DFT results

We ran PW91 on GeSeS (I212121) (remark: doubtful: it includes the strain energy of another functional's geometry) and found that its alloy formation enthalpy from the I-42d parent compounds GeSe2 and GeS2 is 3.332 meV atom⁻¹.